Computed values

* Ge3 Si2 Sn1 [Pmn2₁]: PET-OMAD-S (machine-learned potential) polycrystalline shear modulus in the Voigt-Reuss-Hill approximation 35.60 GPa, Hill-averaged Young's modulus 90.37 GPa, ν (Hill average) 0.269, calculated Vickers hardness (empirical relation) 5.376 GPa, polycrystalline longitudinal sound velocity 4.924 km s⁻¹, transverse sound velocity vt of the polycrystalline aggregate 2.767 km s⁻¹